Calculated properties

Task: estimate the r2SCAN result for Sr2RhIrGa4 [#38].
Answer: rhodium electric field gradient (Vzz) 6.78 ×10²¹ V/m² and Rh-site field-gradient asymmetry parameter 0.03

Q: What does r2SCAN+rVV10 give for Ba2Pt4BiSb3 [#115]?
A: The barium electric field gradient (Vzz) is 2.16 ×10²¹ V/m², the Ba-site field-gradient asymmetry parameter is 0.33, the magnitude of e²qQ/h at the Ba site is 12.3 MHz, the highest NQR transition frequency for Ba is 6.28 MHz, the bismuth electric field gradient (Vzz) is -45.6 ×10²¹ V/m² and the Bi-site field-gradient asymmetry parameter is 0.00.

Q: What does r2SCAN give for Ba2Pd3PtAs4 [#115]?
A: The barium electric field gradient (Vzz) is -1.52 ×10²¹ V/m², the Ba-site field-gradient asymmetry parameter is 0.78, the magnitude of e²qQ/h at the Ba site is 8.68 MHz and the highest NQR transition frequency for Ba is 4.75 MHz.

Q: What does r2SCAN give for HfZrSi [#46]?
A: The hafnium electric field gradient (Vzz) is 7.05 ×10²¹ V/m², the Hf-site field-gradient asymmetry parameter is 0.68, the magnitude of e²qQ/h at the Hf site is 575 MHz, the highest NQR transition frequency for Hf is 117 MHz, the zirconium electric field gradient (Vzz) is 3.17 ×10²¹ V/m² and the Zr-site field-gradient asymmetry parameter is 0.44.

Task: estimate the r2SCAN result for V2Ru3Pd3 [#47].
Answer: vanadium electric field gradient (Vzz) 0.93 ×10²¹ V/m², V-site field-gradient asymmetry parameter 0.86, magnitude of e²qQ/h at the V site 1.17 MHz and highest NQR transition frequency for V 0.231 MHz

Q: What does r2SCAN give for Ni2Rh [#15]?
A: The rhodium electric field gradient (Vzz) is -1.64 ×10²¹ V/m² and the Rh-site field-gradient asymmetry parameter is 0.16.

Q: What does r2SCAN give for alpha′H-dicalcium silicate?
A: The silicon electric field gradient (Vzz) is 0.76 ×10²¹ V/m² and the Si-site field-gradient asymmetry parameter is 0.79.

Task: estimate the r2SCAN result for CeAc2CuS5 [Cmc21].
Answer: copper electric field gradient (Vzz) 3.68 ×10²¹ V/m², Cu-site field-gradient asymmetry parameter 0.05, magnitude of e²qQ/h at the Cu site 19.6 MHz and highest NQR transition frequency for Cu 9.80 MHz

Task: estimate the r2SCAN+rVV10 result for Cs2BaNp2S7 [#139].
Answer: cesium electric field gradient (Vzz) 0.95 ×10²¹ V/m², Cs-site field-gradient asymmetry parameter 0.25, magnitude of e²qQ/h at the Cs site 0.079 MHz, highest NQR transition frequency for Cs 0.017 MHz, barium electric field gradient (Vzz) -1.71 ×10²¹ V/m² and Ba-site field-gradient asymmetry parameter 0.22

Q: What does r2SCAN+rVV10 give for AgBi5Se8 [#216]?
A: The silver electric field gradient (Vzz) is 0.00 ×10²¹ V/m².

Q: What does r2SCAN give for SrRh2Zn [#166]?
A: The zinc electric field gradient (Vzz) is 9.68 ×10²¹ V/m², the Zn-site field-gradient asymmetry parameter is 0.00, the magnitude of e²qQ/h at the Zn site is 28.6 MHz and the highest NQR transition frequency for Zn is 8.57 MHz.

Task: estimate the r2SCAN+rVV10 result for La4GeBiSe2 [#10].
Answer: germanium electric field gradient (Vzz) 1.10 ×10²¹ V/m², Ge-site field-gradient asymmetry parameter 0.51, magnitude of e²qQ/h at the Ge site 5.23 MHz, highest NQR transition frequency for Ge 0.853 MHz, bismuth electric field gradient (Vzz) 5.01 ×10²¹ V/m² and Bi-site field-gradient asymmetry parameter 0.89

Task: estimate the r2SCAN result for AcOsH5 [#63].
Answer: actinium electric field gradient (Vzz) -11.4 ×10²¹ V/m² and Ac-site field-gradient asymmetry parameter 0.90

Task: estimate the r2SCAN result for Li3LaCe2S6 [#12].
Answer: lanthanum electric field gradient (Vzz) 4.35 ×10²¹ V/m², La-site field-gradient asymmetry parameter 0.02, magnitude of e²qQ/h at the La site 21.6 MHz and highest NQR transition frequency for La 4.64 MHz

Q: What does r2SCAN give for Ba2ZnTeO6 [#225]?
A: The barium electric field gradient (Vzz) is 0.00 ×10²¹ V/m², the zinc electric field gradient (Vzz) is 0.00 ×10²¹ V/m², the tellurium electric field gradient (Vzz) is 0.00 ×10²¹ V/m², the oxygen electric field gradient (Vzz) is 13.0 ×10²¹ V/m², the O-site field-gradient asymmetry parameter is 0.00 and the magnitude of e²qQ/h at the O site is 8.07 MHz.

Q: What does r2SCAN give for Cu6ZnFe2Sn3S12 [#82]?
A: The zinc electric field gradient (Vzz) is -0.31 ×10²¹ V/m², the Zn-site field-gradient asymmetry parameter is 0.00, the magnitude of e²qQ/h at the Zn site is 0.900 MHz, the highest NQR transition frequency for Zn is 0.270 MHz, the iron electric field gradient (Vzz) is 13.6 ×10²¹ V/m² and the Fe-site field-gradient asymmetry parameter is 0.05.

Q: What does r2SCAN+rVV10 give for AgVO3·H2O [#62]?
A: The hydrogen electric field gradient (Vzz) is 3.45 ×10²¹ V/m², the H-site field-gradient asymmetry parameter is 0.12, the magnitude of e²qQ/h at the H site is 0.239 MHz and the highest NQR transition frequency for H is 0.186 MHz.

Task: estimate the r2SCAN result for SrCaGaAl [Amm2].
Answer: strontium electric field gradient (Vzz) -1.30 ×10²¹ V/m², Sr-site field-gradient asymmetry parameter 0.98, magnitude of e²qQ/h at the Sr site 9.56 MHz, highest NQR transition frequency for Sr 1.46 MHz, calcium electric field gradient (Vzz) 0.30 ×10²¹ V/m² and Ca-site field-gradient asymmetry parameter 0.56

Task: estimate the r2SCAN result for Ba6Zn5Ga [#65].
Answer: gallium electric field gradient (Vzz) -1.24 ×10²¹ V/m², Ga-site field-gradient asymmetry parameter 0.28, magnitude of e²qQ/h at the Ga site 5.11 MHz and highest NQR transition frequency for Ga 2.59 MHz

Q: What does r2SCAN give for Sr8Ca2La [#12]?
A: The calcium electric field gradient (Vzz) is 0.26 ×10²¹ V/m², the Ca-site field-gradient asymmetry parameter is 0.69, the magnitude of e²qQ/h at the Ca site is 0.261 MHz, the highest NQR transition frequency for Ca is 0.053 MHz, the lanthanum electric field gradient (Vzz) is -1.74 ×10²¹ V/m² and the La-site field-gradient asymmetry parameter is 0.59.

Task: estimate the r2SCAN result for Li3Ca2IrO6 [#12].
Answer: calcium electric field gradient (Vzz) 1.89 ×10²¹ V/m², Ca-site field-gradient asymmetry parameter 0.61, magnitude of e²qQ/h at the Ca site 1.87 MHz and highest NQR transition frequency for Ca 0.384 MHz

Q: What does r2SCAN give for CoRhPd [Cmcm]?
A: The cobalt electric field gradient (Vzz) is -2.60 ×10²¹ V/m², the Co-site field-gradient asymmetry parameter is 0.53, the magnitude of e²qQ/h at the Co site is 26.4 MHz, the highest NQR transition frequency for Co is 5.49 MHz, the rhodium electric field gradient (Vzz) is 2.73 ×10²¹ V/m² and the Rh-site field-gradient asymmetry parameter is 0.56.

Q: What does r2SCAN give for Y4CoAg [F-43m]?
A: The cobalt electric field gradient (Vzz) is 5.00 ×10²¹ V/m², the Co-site field-gradient asymmetry parameter is 0.00, the magnitude of e²qQ/h at the Co site is 50.7 MHz, the highest NQR transition frequency for Co is 10.9 MHz, the silver electric field gradient (Vzz) is -2.93 ×10²¹ V/m² and the Ag-site field-gradient asymmetry parameter is 0.00.

Q: What does r2SCAN+rVV10 give for Ba5Sn2P6 [#55]?
A: The tin electric field gradient (Vzz) is -7.26 ×10²¹ V/m² and the Sn-site field-gradient asymmetry parameter is 0.58.

Task: estimate the r2SCAN result for cubic Ba2BiTaO6 [Fm-3m].
Answer: barium electric field gradient (Vzz) 0.00 ×10²¹ V/m², bismuth electric field gradient (Vzz) 0.00 ×10²¹ V/m², tantalum electric field gradient (Vzz) 0.00 ×10²¹ V/m², oxygen electric field gradient (Vzz) 1.62 ×10²¹ V/m², O-site field-gradient asymmetry parameter 0.00 and magnitude of e²qQ/h at the O site 1.00 MHz

Task: estimate the r2SCAN+rVV10 result for Cs2GaBr5 [I4mm].
Answer: cesium electric field gradient (Vzz) 3.40 ×10²¹ V/m², Cs-site field-gradient asymmetry parameter 0.54, magnitude of e²qQ/h at the Cs site 0.282 MHz, highest NQR transition frequency for Cs 0.059 MHz, gallium electric field gradient (Vzz) 1.83 ×10²¹ V/m² and Ga-site field-gradient asymmetry parameter 0.00

Q: What does r2SCAN give for Zr(PO4)F [#15]?
A: The zirconium electric field gradient (Vzz) is 14.1 ×10²¹ V/m², the Zr-site field-gradient asymmetry parameter is 0.21, the magnitude of e²qQ/h at the Zr site is 60.2 MHz, the highest NQR transition frequency for Zr is 17.9 MHz, the phosphorus electric field gradient (Vzz) is -1.00 ×10²¹ V/m² and the P-site field-gradient asymmetry parameter is 0.80.

Q: What does r2SCAN give for Na4PbS4 [#114]?
A: The sodium electric field gradient (Vzz) is -0.82 ×10²¹ V/m², the Na-site field-gradient asymmetry parameter is 0.72, the magnitude of e²qQ/h at the Na site is 2.07 MHz, the highest NQR transition frequency for Na is 1.12 MHz, the lead electric field gradient (Vzz) is 7.35 ×10²¹ V/m² and the Pb-site field-gradient asymmetry parameter is 0.00.

Task: estimate the r2SCAN+rVV10 result for Ba4AuSb2 [#166].
Answer: antimony electric field gradient (Vzz) 0.13 ×10²¹ V/m², Sb-site field-gradient asymmetry parameter 0.00, magnitude of e²qQ/h at the Sb site 1.73 MHz and highest NQR transition frequency for Sb 0.519 MHz

Q: What does r2SCAN give for Au8Zn2Sn [#12]?
A: The zinc electric field gradient (Vzz) is 3.03 ×10²¹ V/m², the Zn-site field-gradient asymmetry parameter is 0.28, the magnitude of e²qQ/h at the Zn site is 8.93 MHz, the highest NQR transition frequency for Zn is 2.64 MHz, the tin electric field gradient (Vzz) is -12.0 ×10²¹ V/m² and the Sn-site field-gradient asymmetry parameter is 0.61.

Q: What does r2SCAN+rVV10 give for C15H14N2O4 [#15]?
A: The nitrogen electric field gradient (Vzz) is -9.78 ×10²¹ V/m², the N-site field-gradient asymmetry parameter is 0.33, the magnitude of e²qQ/h at the N site is 4.83 MHz and the highest NQR transition frequency for N is 4.02 MHz.

Q: What does r2SCAN give for Ta3VW6 [#11]?
A: The vanadium electric field gradient (Vzz) is -0.83 ×10²¹ V/m², the V-site field-gradient asymmetry parameter is 0.19, the magnitude of e²qQ/h at the V site is 1.05 MHz and the highest NQR transition frequency for V is 0.224 MHz.